Ga2InScO6 (space group R3, No. 146), (0001) biaxial strain, ε = -0.75% by GGA-PBE -> out-of-plane strain normal to (0001) 0.618 %
Al2Cu2Co (space group R3m, No. 160), (0001) biaxial strain, ε = -1% by GGA-PBE -> out-of-plane strain normal to (0001) 0.678 %
ordered CdSe0.5Te0.5 (space group P3m1, No. 156), (0001) biaxial strain, ε = +1.5% by GGA-PBE -> out-of-plane strain normal to (0001) -1.164 %
WS2 (space group P6_3/mmc, No. 194), (0001) biaxial strain, ε = -0.5% by PBE+D3(BJ) -> out-of-plane strain normal to (0001) 0.166 %